added oxygen atom in amorphous Ir45Ta55, one simulation box, in the deepest energy well, surrounded by Ta at 2.05, 2.07, 2.08 and 2.10 Å by DFT (r2SCAN) (remark: a learned potential made the glass) => vibration frequency of the softest of the three oxygen modes in a static host 376 cm-1, rigid-host ν_vib(O) for the middle of the three modes 437 cm-1, highest of the three local vibrational mode (LVM) frequencies of O in the frozen host 578 cm-1
transition state for O diffusion into Ni/Si-terminated NiSi(111), axes b < a < c, the most weakly bound atom of an adsorbed layer of 5.2 O atoms/nm² (4 per cell), with the others left on the surface, between its most stable site up to 2.15 Å deep and that 2.15 to 4.3 Å deep by rev-vdW-DF2 (remark: the layer reconstructs the surface, and other reconstructions may be lower) => lower of the two O vibrational frequencies perpendicular to the path (host atoms fixed) 240 cm-1, frozen-host vibration frequency of the oxygen atom for the harder of its two modes transverse to the path 620 cm-1
subsurface interstitial O under the Si-terminated NbSi2(10-12) surface, the most weakly bound atom of an adsorbed layer of 4.9 O atoms/nm² (5 per cell), with the others left on the surface, most stable site up to 2.15 Å deep by rev-vdW-DF2 => lowest of three vibrational eigenfrequencies with only the O atom free to move 355 cm-1, middle of three vibrational eigenfrequencies with only the O atom free to move 402 cm-1, largest of the three oxygen vibration frequencies in the rigid-lattice approximation 680 cm-1
atomic O on the Al-terminated θ-CuAl2(001) surface, O coverage 1.4 atoms/nm², lowest-energy site by rev-vdW-DF2 => lowest of three vibrational eigenfrequencies with only the O atom free to move 331 cm-1, middle of three vibrational eigenfrequencies with only the O atom free to move 424 cm-1, largest of the three oxygen vibration frequencies in the rigid-lattice approximation 464 cm-1
TS for inward diffusion of O at Si-terminated Mo3Si(110), weakest-bound O_ads of 3 per cell (4.4 atoms nm⁻²), between its minimum-energy sites on the surface and in the first 2.15 Å below, coadsorbates staying on the surface by rev-vdW-DF2 (remark: the saddle leads to a state with a displaced host atom) => lower of the two O vibrational frequencies perpendicular to the path (host atoms fixed) 298 cm-1, frozen-host vibration frequency of the oxygen atom for the harder of its two modes transverse to the path 628 cm-1
adsorbed O atom on IrSi(011) with Si termination, axes b < a < c, 1.3 O atoms/nm², most stable site by rev-vdW-DF2 => lowest of three vibrational eigenfrequencies with only the O atom free to move 196 cm-1, middle of three vibrational eigenfrequencies with only the O atom free to move 335 cm-1, largest of the three oxygen vibration frequencies in the rigid-lattice approximation 720 cm-1
interstitial oxygen just below the Al/Co-terminated (110) surface of CoAl, 1.5 O atoms/nm², lowest-energy site within 2.15 Å below the surface by rev-vdW-DF2 => lowest of three vibrational eigenfrequencies with only the O atom free to move 284 cm-1, middle of three vibrational eigenfrequencies with only the O atom free to move 394 cm-1, largest of the three oxygen vibration frequencies in the rigid-lattice approximation 566 cm-1
added oxygen atom in amorphous WN, in one cell, at the highest saddle of the easiest endless path, with nearby atoms W 2.02, W 2.10, W 2.16, W 2.28 Å away by DFT (r2SCAN) (remark: a learned potential made the glass; no mode is imaginary here, as the unstable one also moves the host) => vibration frequency of the softest of the three oxygen modes in a static host 394 cm-1, rigid-host ν_vib(O) for the middle of the three modes 510 cm-1, highest of the three local vibrational mode (LVM) frequencies of O in the frozen host 570 cm-1
O/Rh(111) penetration TS, oxygen coverage 1.8 nm⁻², connecting the most favorable sites at most 2.15 Å and 2.15–4.3 Å beneath the surface by rev-vdW-DF2 => lower of the two O vibrational frequencies perpendicular to the path (host atoms fixed) 429 cm-1, frozen-host vibration frequency of the oxygen atom for the harder of its two modes transverse to the path 607 cm-1
O/Ir(111) penetration TS, the most weakly bound atom of an adsorbed layer of 5.2 O atoms/nm² (3 per cell), with the others left on the surface, between its most stable site up to 2.15 Å deep and that 2.15 to 4.3 Å deep by rev-vdW-DF2 => lower of the two O vibrational frequencies perpendicular to the path (host atoms fixed) 321 cm-1, frozen-host vibration frequency of the oxygen atom for the harder of its two modes transverse to the path 574 cm-1
interstitial oxygen just below the Al/Ni-terminated (110) surface of NiAl, least strongly bound atom of the O adlayer (10.0 nm⁻², 7 per cell), lowest-energy site at a depth of 2.15 to 4.3 Å, other adatoms remaining on the surface by rev-vdW-DF2 => lowest of three vibrational eigenfrequencies with only the O atom free to move 400 cm-1, middle of three vibrational eigenfrequencies with only the O atom free to move 410 cm-1, largest of the three oxygen vibration frequencies in the rigid-lattice approximation 462 cm-1
added oxygen atom in amorphous Ti42Si8N50, one simulation box, in the deepest energy well, surrounded by Ti at 1.97, 2.01, 2.14 and 2.20 Å by DFT (r2SCAN) (remark: a learned potential made the glass) => vibration frequency of the softest of the three oxygen modes in a static host 323 cm-1, rigid-host ν_vib(O) for the middle of the three modes 435 cm-1, highest of the three local vibrational mode (LVM) frequencies of O in the frozen host 486 cm-1